Simulation summary

The Be_Si defect in silicon (charge -1, spin 1/2, about Cs symmetry, nucleus: Si with 4 Si at 2.36 to 2.37 Å, 3.91 Å from the atom with the most spin, mean of 2 alike) was studied in DD-PBE0 on HSE06 geometries (remark: probably depends on the cell's size; the isotropic part lacks core polarization), where its isotropic ²⁹Si hyperfine coupling a equals -5.81 MHz and its axial ²⁹Si hyperfine coupling b (A∥ = a + 2b) equals -3.75 MHz. F_O–N_O in sinoite (disilicon dinitride oxide) (charge +1, spin 1/2, about Cs symmetry, nucleus: Si with 3 N at 1.68 Å and 1 F at 1.78 Å, 3.17 Å from the atom with the most spin, mean of 2 alike) was studied in r2SCAN on HSE06 geometries (remark: the isotropic part lacks core polarization), where its isotropic ²⁹Si hyperfine coupling a equals 2.15 MHz and its axial ²⁹Si hyperfine coupling b (A∥ = a + 2b) equals -0.37 MHz. C_Si–Hf_Si in beta-silicon nitride (charge +1, spin 1/2, about C1 symmetry, nucleus: Si with 4 N at 1.73 Å, 1.73 Å from the atom with the most spin) was studied in hybrid DFT (HSE06) (remark: the isotropic part lacks core polarization), where its isotropic ²⁹Si hyperfine coupling a equals 31.0 MHz and its axial ²⁹Si hyperfine coupling b (A∥ = a + 2b) equals 0.57 MHz. Within hybrid DFT (HSE06), O on C's site next to Si on C's site in 4H-SiC (P63mc) (4H polytype, charge +1, spin 1/2, on the hexagonal site of C and the quasi-cubic site of C, about Cs symmetry, nucleus: Si with 4 Si at 2.15 to 2.20 Å, part of the defect, 3.12 Å from the atom with the most spin) (remark: this charge is never the stable one; the isotropic part lacks core polarization) is found to have an isotropic ²⁹Si hyperfine coupling a of 3.84 MHz and an axial ²⁹Si hyperfine coupling b (A∥ = a + 2b) of -0.51 MHz. La on Zr's site next to interstitial H in ZrSiO4 (I41/amd) (charge +1, spin 1/2, about C1 symmetry, nucleus: Si with 4 O at 1.61 to 1.67 Å, 2.99 Å from the atom with the most spin) was studied in PBEsol on HSE06 geometries (remark: this charge is never the stable one; the isotropic part lacks core polarization), where its isotropic ²⁹Si hyperfine coupling a equals 10.4 MHz and its axial ²⁹Si hyperfine coupling b (A∥ = a + 2b) equals -0.39 MHz. Within PBEsol on HSE06 geometries, Nb_Zr–Si_Zr in monoclinic zirconium dioxide (No. 14) (charge -1, spin 1, about C1 symmetry, nucleus: Si with 4 O at 1.65 to 1.69 Å, part of the defect, 3.6 Å from the atom with the most spin) (remark: the isotropic part lacks core polarization) is found to have an isotropic ²⁹Si hyperfine coupling a of -13.5 MHz and an axial ²⁹Si hyperfine coupling b (A∥ = a + 2b) of -0.54 MHz. Within hybrid DFT (HSE06), Ga_Si–Ga_Si in zinc-blende Si₀.₅Ge₀.₅ (No. 216) (an ordered alloy, charge -1, spin 1/2, about C2v symmetry, nucleus: Si with 4 Ge at 2.40 Å, 6.05 Å from the atom with the most spin, mean of 2 alike) (remark: the cell is far too small for this state; the isotropic part lacks core polarization) is found to have an isotropic ²⁹Si hyperfine coupling a of -4.16 MHz and an axial ²⁹Si hyperfine coupling b (A∥ = a + 2b) of -3.59 MHz. Hf on Si's site next to Sn on Si's site in α-quartz SiO2 (P3221) (charge +1, spin 1/2, about C1 symmetry, nucleus: Si with 4 O at 1.60 to 1.62 Å, 4.67 Å from the atom with the most spin) was studied in r2SCAN on HSE06 geometries (remark: the isotropic part lacks core polarization), where its isotropic ²⁹Si hyperfine coupling a equals 0.69 MHz and its axial ²⁹Si hyperfine coupling b (A∥ = a + 2b) equals -0.11 MHz. Within r2SCAN on HSE06 geometries, Mg_Al–Si_Al in corundum (aluminum oxide) (charge +1, spin 1/2, about C1 symmetry, nucleus: Si with 6 O at 1.76 to 1.89 Å, part of the defect, 5.56 Å from the atom with the most spin) (remark: the isotropic part lacks core polarization) is found to have an isotropic ²⁹Si hyperfine coupling a of 0.08 MHz and an axial ²⁹Si hyperfine coupling b (A∥ = a + 2b) of -0.07 MHz. Within r2SCAN on HSE06 geometries, Si_Hf–V_Hf in zircon-type hafnium silicate (charge 0, spin 1, about C1 symmetry, nucleus: Si with 4 O at 1.61 to 1.70 Å, 1.7 Å from the atom with the most spin) (remark: the isotropic part lacks core polarization) is found to have an isotropic ²⁹Si hyperfine coupling a of 16.7 MHz and an axial ²⁹Si hyperfine coupling b (A∥ = a + 2b) of -0.47 MHz. Within PBEsol on HSE06 geometries, Si_La–V_O in hexagonal lanthana (charge +2, spin 1/2, on the O site with 6 La at a mean 2.73 Å, about Cs symmetry, nucleus: Si with 4 O at 1.65 to 1.68 Å, part of the defect, 6.0 Å from the atom with the most spin) (remark: the isotropic part lacks core polarization) is found to have an isotropic ²⁹Si hyperfine coupling a of 0.96 MHz and an axial ²⁹Si hyperfine coupling b (A∥ = a + 2b) of -0.20 MHz.